Simulation summary

| crystal | case | method | remark | ⁹¹Zr hyperfine interaction tensor eigenvalue closest to zero [MHz] | A(⁹¹Zr) principal value (middle in magnitude) [MHz] | ⁹¹Zr principal hyperfine coupling constant of largest magnitude [MHz] |
|---|---|---|---|---|---|---|
| baddeleyite (ZrO2) | Ge-Ge pair (Ge_Zr–Ge_Zr), charge +1, spin 1/2, about Ci symmetry, nucleus: Zr with 7 O at 2.03 to 2.44 Å, 3.92 Å from the atom with the most spin, mean of 2 alike | hybrid DFT (HSE06) | the isotropic part is numerically unsure by about 3 MHz; the isotropic part lacks core polarization | -1.02 | -1.11 | -1.95 |